Computed values

1. La2OS2 in Ibam, neutral O vacancy, 30-atom cell: DFT (PBEsol) (remark: doubtful: the cell isn't fully relaxed) total magnetic moment per cell 0.224 μ_B, highest spin magnetic moment among all atomic sites 0.010 μ_B
2. Al6 As3 P1 Sb2 in P3m1, no. 156: HISS calculated largest gap near E<sub>F</sub> 1.505 eV, calculated energy of the lowest unoccupied state relative to the highest occupied state 1.505 eV
3. Ir in R-3m, no. 166, (10-11) facet, 11.7 Å thick film: HISS workfunction 5.46 eV; vs experiment: Ir (fcc, Fm-3m): work function = 5.27 eV (298 K)
4. Pb2 S2 Sn1 Te1 in P-3m1, no. 164, (10-10) facet, 3.7 Å thick film: SCAN+rVV10 (remark: doubtful: the cell's symmetry or starting geometry may have kept it from a lower structure) ionization potential 4.16 eV
5. NbCoP (niobium cobalt phosphide) in Pnma, no. 62: SevenNet-l3i5 (machine-learned potential) formation energy per atom -0.92 eV/atom
6. Rh-Ag-Sn compound Rh<sub>2</sub>AgSn<sub>2</sub> in P4/mbm, no. 127, (100) facet, 11.3 Å thick film: DFT (r2SCAN) workfunction 4.47 eV
7. Ba1 Ca1 O1 Sb2 Sr2 in I4mm, no. 107: DFT (PBEsol) CBM effective mass 0.19 mₑ
8. RuB (ruthenium boride) in I4<sub>1</sub>md, no. 109, (100) facet, 8.5 Å thick film: PET-OMAD-S (machine-learned potential) specific surface energy 3.48 J/m^2
9. Ca-Pd-Sn compound CaPd<sub>2</sub>Sn in P6<sub>3</sub>/mmc, no. 194, lead dopant on a tin site (Pb<sub>Sn</sub>), on 1 of 8 sublattice sites: DFT (r2SCAN) energy of substitution 0.61 eV
10. Hf2 S5 Se1 Ti1, neutral antisite selenium on the sulfur sublattice (Se<sub>S</sub>) (site 2 of 5) in a sheet, 27 atoms/cell: DFT (PBEsol) ionization potential 5.80 eV
11. Cd2Si in Fm-3m: DFT (LDA) density of electronic states g(E) within roughly 0.4 eV on either side of the Fermi level 0.253 states/eV per atom
12. Zr2ZnIn in I4/mmm, (100) surface, 10.8 Å film: DFT (r2SCAN) specific surface energy 1.51 J/m^2
13. Ta-Nb-Pd compound Ta<sub>5</sub>Nb<sub>6</sub>Pd in Immm, no. 71: SG4 density of electronic states g(E) within roughly 0.4 eV on either side of the Fermi level 1.039 states/eV per atom
14. Mg2Pd4In3 in P-3m1, (11-20) surface, 9.1 Å film: vdW-DF2 workfunction 4.53 eV
15. TiSnS<sub>4</sub> (titanium tin sulfide) in Imma, no. 74, (110) facet, 10.0 Å thick film: DFT (r2SCAN) calculated smallest direct gap 1.151 eV
16. Pb4 S1 Te3 in C2/m, no. 12: DFT (r2SCAN) cell volume per atom 32.6 A^3/atom
17. Sr-Au-Al compound Sr<sub>2</sub>AuAl<sub>7</sub> in P4mm, no. 99: hybrid DFT (HSE06) density of electronic states g(E) within roughly 0.4 eV on either side of the Fermi level 0.252 states/eV per atom
18. kingstonite (Rh<sub>3</sub>S<sub>4</sub>) in C2/m, no. 12, neutral sulfur monovacancy (V<sub>S</sub>) (site 1 of 4), 42-site supercell, μ_S at the S-rich limit: MACE-MPA-0 (machine-learned potential) energy of formation 1.86 eV
19. CaCu5-type YCo<sub>5</sub>, nickel dopant on a cobalt site (Ni<sub>Co</sub>) (6-fold site), 6.67% Ni doping: DFT (PBEsol) density of electronic states g(E) within roughly 0.4 eV on either side of the Fermi level 1.428 states/eV per atom, degree of spin polarisation around E<sub>F</sub> -65.52 %, total magnetic moment per cell 19.52 μ_B, highest spin magnetic moment among all atomic sites 1.485 μ_B
20. ScInS<sub>2</sub> (scandium indium sulfide) in P6<sub>3</sub>/mmc, no. 194: rMS-RPBEl (remark: doubtful: it includes the strain energy of another functional's geometry) formation energy per atom -1.25 eV/atom
21. MgCr<sub>4</sub>S<sub>8</sub> (magnesium chromium sulfide) in R-3m, no. 166, iron dopant on a chromium site (Fe<sub>Cr</sub>) (site 2 of 2), on 1 of 8 sublattice sites: r2SCAN+rVV10 density of electronic states g(E) within roughly 0.4 eV on either side of the Fermi level 0.415 states/eV per atom, degree of spin polarisation around E<sub>F</sub> 63.44 %, total magnetic moment per cell 20.1 μ_B, highest spin magnetic moment among all atomic sites 2.792 μ_B
22. Sb1 Se4 Y5 in C2/m, no. 12, bromine dopant on a selenium site (Br<sub>Se</sub>) (site 2 of 2), on 1 of 20 sublattice sites: DFT (r2SCAN) (remark: doubtful) energy of substitution 1.75 eV
23. Ti-Zn-Ga compound Ti<sub>3</sub>Zn<sub>2</sub>Ga in Cmmm, no. 65, (100) facet, 5.9 Å thick film: HSE12s+SOC (remark: doubtful: it includes the strain energy of another functional's geometry) specific surface energy 1.91 J/m^2
24. SrAuP (strontium gold phosphide) in Cmc2<sub>1</sub>, no. 36, (100) facet, 12.0 Å thick film: DFT (LDA) electron affinity χ 4.03 eV